Computed values

Na2LiBi (space group No. 194) by r2SCAN+rVV10 shifted to the HSE06 gap → refractive index at long wavelengths 3.01, electronic permittivity 9.08, refractive index at 589 nm 3.83, birefringence at long wavelengths 0.074, birefringence at 589 nm 0.310, onset of direct absorption at 1 per μm 0.65 eV
Na5TcO4F2 (space group No. 38) by r2SCAN shifted to the HSE06 gap → refractive index at long wavelengths 1.65, electronic permittivity 2.73, refractive index at 589 nm 1.70, birefringence at long wavelengths 0.056, birefringence at 589 nm 0.081, Abbe number 15
LiAuO2 (space group No. 98) by r2SCAN shifted to the HSE06 gap → refractive index at long wavelengths 2.33, electronic permittivity 5.42, refractive index at 589 nm 2.45, birefringence at long wavelengths 0.294, birefringence at 589 nm 0.354, Abbe number 14
Gd2GeCl2 (space group No. 164) by r2SCAN+rVV10 shifted to the HSE06 gap → refractive index at long wavelengths 3.47, electronic permittivity 12.0, refractive index at 589 nm 2.48, birefringence at long wavelengths 1.081, birefringence at 589 nm 1.234, onset of direct absorption at 1 per μm 0.81 eV
Pb3Bi2S6 (space group C2/m) by r2SCAN+rVV10 shifted to the HSE06 gap → refractive index at long wavelengths 3.53, electronic permittivity 12.5, refractive index at 589 nm 4.52, birefringence at long wavelengths 0.379, birefringence at 589 nm 0.897, onset of direct absorption at 1 per μm 1.60 eV
SrCuScTeSe2 (space group No. 63) by r2SCAN+rVV10 shifted to the HSE06 gap → refractive index at long wavelengths 2.81, electronic permittivity 7.90, refractive index at 589 nm 3.35, birefringence at long wavelengths 0.257, birefringence at 589 nm 0.711, onset of direct absorption at 1 per μm 2.08 eV
LiNbO3 (space group P4mm) by r2SCAN shifted to the HSE06 gap → refractive index at long wavelengths 2.02, electronic permittivity 4.07, refractive index at 589 nm 2.07, birefringence at long wavelengths 0.015, birefringence at 589 nm 0.005, Abbe number 26 [lab value: LiNbO3 (R3c): refractive index = 2.21 (at 1550 nm), electronic permittivity = 4.5 (single crystal, at 1060 nm, square of refractive index at 1.06 um), size of the birefringence = 0.09 (single crystal, at 589 nm)]
C8H10CdCl2N4 (space group No. 7) by r2SCAN+rVV10 shifted to the HSE06 gap → refractive index at long wavelengths 1.73, electronic permittivity 2.98, refractive index at 589 nm 1.76, birefringence at long wavelengths 0.193, birefringence at 589 nm 0.217, Abbe number 31
CsK2MoS4 (space group No. 42) by r2SCAN+rVV10 shifted to the HSE06 gap → refractive index at long wavelengths 2.43, electronic permittivity 5.92, refractive index at 589 nm 2.32, birefringence at long wavelengths 0.391, birefringence at 589 nm 0.738, onset of direct absorption at 1 per μm 1.14 eV
Ca5Ga6O14 (space group Cmc21) by r2SCAN shifted to the HSE06 gap → refractive index at long wavelengths 1.75, electronic permittivity 3.08, refractive index at 589 nm 1.78, birefringence at long wavelengths 0.025, birefringence at 589 nm 0.026, Abbe number 43
NiVSbO6 (space group No. 163) by r2SCAN+U shifted to the HSE06 gap → refractive index at long wavelengths 2.46, electronic permittivity 6.05, refractive index at 589 nm 2.72, birefringence at long wavelengths 0.148, birefringence at 589 nm 0.127, onset of direct absorption at 1 per μm 2.61 eV
SrAsH (space group R3m) by r2SCAN shifted to the HSE06 gap → refractive index at long wavelengths 2.47, electronic permittivity 6.12, refractive index at 589 nm 2.81, birefringence at long wavelengths 0.062, birefringence at 589 nm 0.156, onset of direct absorption at 1 per μm 2.43 eV